According to r2SCAN+rVV10, the reaction CHO2* → H* + CO2 at a full inhibitor layer of HCOOH (bound by HCOOH → CHO2* + ½ H2; 7.6 per nm²) on Ru (0001), bare (1.57 nm² cell) has a C–H separation at the saddle point for the bond that breaks of 1.67 Å, an O-Ru interatomic distance at the TS geometry (shorter of two bonds broken in the reaction) of 2.10 Å, an oxygen–ruthenium distance in the transition state for the longer of the two such bonds broken in the reaction of 2.11 Å, a lower bound on the imaginary frequency of the transition state of 523 cm^-1 and a zero-point correction to the energy barrier (ΔZPE‡) of -0.18 eV.

At the r2SCAN+rVV10 level, the reaction SiMe3(NEt2) → C7H18NSi* + H* (by C-H scission, on the surface's metal atoms; SiMe3(NEt2) = (diethylamino)trimethylsilane) on bare TiN(100) slab (1.16 nm² cell) shows a C–H separation at the saddle point for the bond that breaks of 1.67 Å, a lower bound on the imaginary frequency of the transition state of 933 cm^-1 and a zero-point vibrational energy (ZPVE) correction to the transition-state energy vs separated reactants of -0.16 eV.

According to r2SCAN+rVV10, the reaction CH3* + H* → CH4(g) (recombinative desorption) at two neighbouring rebonded atoms at a step's foot (Ge-CH3 and Ge-H) on otherwise H-passivated Si(001)-2×1 surface with rebonded SB steps (4.73 nm² cell) has a d(C–H) at the TS (bond formed) of 1.42 Å, a transition-state interatomic distance of the Ge–C bond broken in the reaction of 2.25 Å, a transition-state interatomic distance of the Ge–H bond broken in the reaction of 1.91 Å and a lower bound on the imaginary frequency of the transition state of 1269 cm^-1.

At the r2SCAN+rVV10 level, the reaction MeSO3H → CH3O3S* + H* (by C-H scission; MeSO3H = methanesulfonic acid) on W (110), bare (1.13 nm² cell) shows a C–H separation at the saddle point for the bond that breaks of 1.40 Å and a lower bound on the imaginary frequency of the transition state of 1129 cm^-1.

At the r2SCAN+rVV10 level, the reaction SiMe2(NMe2)2 → C6H17N2Si* + H* (by C-H scission; SiMe2(NMe2)2 = bis(dimethylamino)dimethylsilane) on Mo (110), bare (1.12 nm² cell) shows a C–H separation at the saddle point for the bond that breaks of 1.44 Å, a lower bound on the imaginary frequency of the transition state of 982 cm^-1 and a zero-point vibrational energy (ZPVE) correction to the transition-state energy vs separated reactants of -0.11 eV.

According to r2SCAN+rVV10, the reaction HBpin → C6H12BO2* + H* (by C-H scission; HBpin = pinacolborane) on Cu (111), bare (0.88 nm² cell) has a C–H separation at the saddle point for the bond that breaks of 1.74 Å and a lower bound on the imaginary frequency of the transition state of 950 cm^-1.

According to r2SCAN+rVV10, the etch step (*C)3SiH + CF3(g) → (*C)3Si• + CHF3(g) (CF3• taking H) on hydrogen-terminated 4H-SiC(0001) with one Si-H bond per top-layer Si atom (0.98 nm² cell) (remark: on the hexagonally stacked one of this polytype's two terraces) has a C-H distance at the transition state (a bond that the reaction forms) of 1.67 Å, a silicon–hydrogen separation in the transition state for the bond that breaks of 1.60 Å and a lower bound on the imaginary frequency of the transition state of 387 cm^-1.